transition-state theory on r²SCAN+rVV10 predicts that H2O adsorbed on a full inhibitor layer of ethanol (bound by EtOH → C2H5O* + ½ H2; 6.7 per nm²) on clean TiN(100) surface (1.78 nm² cell) (remark: this method missed its lab check on layers' densities and losses; the reference surface relaxed to a lower form) has an activation energy of non-dissociative desorption at 250 °C (Arrhenius) of 0.99 eV, a lg(A/s⁻¹) for desorption of the undissociated molecule, T = 250 °C of 17.1, a base-10 logarithm of the rate constant for desorption of the intact molecule in s⁻¹ at 150 °C of 5.3, a base-10 logarithm of the rate constant for desorption of the intact molecule in s⁻¹ at 250 °C of 7.6, a base-10 logarithm of the rate constant for desorption of the intact molecule in s⁻¹ at 350 °C of 9.1 and a base-10 logarithm of the rate constant for desorption of the intact molecule in s⁻¹ at 450 °C of 10.2.

r²SCAN+rVV10 predicts that single Al atom on freestanding GaS monolayer with one S vacancy in the top S layer (where it lands from above) has a Bader charge of Al of 0.78 e, a Hirshfeld atomic spin moment, Al of 0.06 Bohr magnetons, a net magnetic moment (spin) of 1 Bohr magnetons and a distance of closest approach between Al and S atoms of 2.50 Å.

r²SCAN+rVV10 predicts that an isolated Mo adatom on one W layer pseudomorphic with Ta(110) (remark: not checked against measurements; the added element's arrangement is assumed) has a lowest hopping diffusion barrier of 0.950 eV.

PBE0-D3(BJ) on r²SCAN+rVV10 geometries gives the reaction Si-N + H2 → Si-H + H-N of one molecule with one Si-N bond in hydrogenated amorphous silicon carbonitride (SiCN:H) with 39% H (modelled as Si36N22C28H54) (lowest found in a search over such bonds) (remark: barely checked against measurements; the glass is a bond-switching model; probably about 0.2 eV too low, to judge by coupled cluster on molecules; the attacked bond doesn't fully break) a barrier height ΔE‡ relative to the infinitely separated molecule and glass of 1.51 eV.

LDA predicts that polar orthorhombic (Pca21) ZrO2 with Ce on 3.12% of the cation sites (stress-free, one quasi-random Zr31CeO64 cell) has a tr(ε^S)/3 (static, relative) of 25.2, a static k value along the long a-axis at fixed strain of 21.8, a clamped static relative permittivity along b of 27.3 and a static dielectric constant along the polar c axis at fixed strain of 26.6.

r2SCAN gives an In atom (neighbours O at 2.09, 2.17, 2.25 and 2.31 Å; H at 2.09 Å; nearest metal In at 2.94 Å; 1.97 Å from the defect) with the most spin in its sphere at an O vacancy holding one H (charge 0; as H on metal; the missing O was bonded to 3 In and 1 Ga; nearest metals In at 2.0 Å, Ga at 2.1 Å, In at 2.2 Å, In at 2.3 Å and Zn at 3.2 Å) in amorphous InGaZnO_x (In/Ga/Zn molar ratio 3/1/2) (remark: a learned potential made the glass; it may ionize in a larger cell; this form is never the stable one in HSE06) a s contribution to the local spin moment in the PAW sphere of 0.074 electrons, a p component of the local spin magnetization in the PAW sphere of 0.051 electrons and a d-projected spin population within the atomic PAW sphere of 0.010 electrons.

r²SCAN+rVV10 on rescaled rev-vdW-DF2 geometries gives stepped Mo(321) with one Mo atom at a depth of 2.3 Å replaced by Zn (remark: the same calculation in rev-vdW-DF2 missed its lab check on pure metals) a reaction energy ΔE for host + Zn(s) → Zn-substituted host + Mo(s) of 0.67 eV and an energy change on moving the impurity to this site from an equivalent site 4.0 Å below the surface of 0.13 eV.

rev-vdW-DF2 predicts that the band of the antisymmetric C-H stretch of CH2 bonded to C and S (mixed with the antisymmetric C-H stretch of CH3 bonded to C; one mode per cell) at the reacting site after the step EtSH → SEt* + H* (EtSH dissociates at a bond to H) on pristine Co(0001) slab (0.8 nm² cell) (remark: not checked against measurements; the product may have lower forms) has an absolute IR intensity A per cell (E-field perpendicular to the surface) of 0.1 km/mol.

r²SCAN+rVV10 gives (Al, V)-codoped t-ZrO2 (P42/nmc) with dopants on 9.38% and 9.38% of cation sites, respectively (stress-free, one quasi-random Zr26Al3V3O64 cell) (remark: the tetragonal cell is distorted, and is tetragonal only on average) a mass per unit volume of 5.685 g/cm3.

HSE06 gives amorphous indium gallium zinc oxide (In:Ga:Zn = 2:1:1 in atomic ratio) with interstitial hydrogen (171-atom sample no. 2, Fermi level at the conduction band minimum, against ½H2) (remark: a learned potential made the glass; the activation energy is too high, to judge by measurements) a ΔE_f(min) + ΔE_m(long-range) for charge state +1 of 0.11 eV.

B3LYP-D4/C-PCM gives the aqueous cleavage of the Si-Si bond of Si(SiH3)(OH)2-SiH3 (a cluster model of silicon) by water (3 further explicit waters, in pure water, direct path with no adduct) (remark: this method missed its lab check) a Gibbs free energy at 25 °C of the upper point relative to the lower point (points taken from the ωB97M-V barrier) of 96.0 kJ/mol.

rev-vdW-DF2//r²SCAN+rVV10 gives the reaction [C2H3O2]* + HfCp(NMe2)3 → NMe2* + [C2H3O2]Hf(C5H5)(NMe2)2 (HfCp(NMe2)3 = (cyclopentadienyl)tris(dimethylamido)hafnium) at a full inhibitor layer of acetic acid (bound by AcOH + NH2* → C2H3O2* + NH3; 4.3 per nm²) on amorphous Si3N4 with 4.3 NH2 and 4.3 NH per nm² (1.16 nm² cell) (remark: not checked against measurements; its edge-sharing tetrahedra may be unusually reactive; one patch of a glass that a learned potential made; the slab has a lower form) a final-state energy with products adsorbed, relative to reactants at infinite separation of -0.94 eV and a reaction energy from the separated reactants to the separated products of -0.67 eV.